Calculated properties

| compound | space group | system | theory | remark | substitution energy [eV] |
|---|---|---|---|---|---|
| tetragonal La$_8$GeSe$_7$ | No. 139 | substitutional phosphorus on the selenium site (site 2 of 2), 1 in 14 | HSE06 hybrid DFT | - | 0.46 |
| monoclinic ordered ZnS$_{0.2}$Te$_{0.8}$ | No. 8 | substitutional chlorine on the tellurium site (site 2 of 2), 1 in 12 | HSE06 hybrid DFT | doubtful | 1.13 |
| tetragonal Ir$_6$FeMo | No. 123 | substitutional tungsten on the molybdenum site, 1 in 4 | DFT-LDA | not the ground state; doubtful: it includes the strain energy of another functional's geometry | -0.04 |
| monoclinic Ga$_2$In$_5$P$_2$As$_5$ | No. 8 | substitutional sulfur on the phosphorus site (next to 1 Ga and 3 In), 1 in 6 | HSE06 hybrid DFT | - | 0.25 |